Computed values

PW91 run on monoclinic GaScSi2O7 in C2 finished: mean electron mass = 0.68 m_e
DFT-LDA run on MgSnF4 in Pmn21 finished: mean electron mass = 1.22 m_e